Simulation summary

| Formula | Space group | System | Theory | Remark | Defect formation energy [eV] |
|---|---|---|---|---|---|
| Mo3Co2PtAl2 | Pm | neutral Al-on-Pt antisite, 32-atom cell, from the pure elements | DFT (r2SCAN) | doubtful: the cell isn't fully relaxed | -0.36 |
| ordered In0.5Al0.5N | P3m1 | neutral N monovacancy (V_N) (next to 3 Al and 1 In), 36-atom cell, from the pure elements | MS0 | - | 4.05 |
| RhAg3Zn4 | P4/mmm | neutral Zn on the Rh site (Zn_Rh), 32-atom cell, from the pure elements | mBEEF | doubtful: it includes the strain energy of another functional's geometry | 0.99 |
| PtCu5Zn6 | Immm | neutral Cu on the Zn site (Cu_Zn) (next to 7 Cu, 1 Pt and 4 Zn), 36-atom cell, from the pure elements | PET-OMAD-S (machine-learned potential) | - | 0.19 |
| Pb10S9Se | C2/m | neutral S vacancy (site 3 of 5), 40-atom cell, from the pure elements | DFT (PBEsol) | - | 2.17 |
| CrAl8 | I4/mmm | neutral Al vacancy (next to 10 Al and 2 Cr), 27-atom cell, Cr-rich | hybrid DFT (HSE06) | doubtful: it includes the strain energy of another functional's geometry | 0.77 |
| ordered Hf0.5Zr0.5SnS4 | I-4m2 | neutral Hf on the Sn site (Hf_Sn) (site 1 of 2), 24-atom cell, from the pure elements | LAK | doubtful: it includes the strain energy of another functional's geometry | -3.01 |
| CoNi3Cu4 | P-4m2 | neutral Ni monovacancy (V_Ni) (next to 2 Co, 8 Cu and 2 Ni), 32-atom cell, from the pure elements | DFT (PBEsol) | - | 1.47 |
| ZrSe2 | P63/mmc | neutral Zr monovacancy (V_Zr) (site 1 of 2), 36-atom cell, Se-rich | MACE-MPA-0+D3(BJ) (machine-learned potential) | - | 2.15 |
| Cd6HgS5Se2 | R3m | neutral Cd monovacancy (V_Cd) (site 6 of 6), 42-atom cell, from the pure elements | r2SCAN+SOC | doubtful: it includes the strain energy of another functional's geometry | 4.43 |
| YNb2Fe2 | I4/mmm | neutral Fe vacancy, 25-atom cell, from the pure elements | hybrid DFT (HSE06) | doubtful: it includes the strain energy of another functional's geometry | -3.32 |
| Ga7NP2As4 | P1 | neutral Ga monovacancy (V_Ga) (site 4 of 7), 28-atom cell, from the pure elements | r2SCAN+D3(BJ)-ATM | - | 3.74 |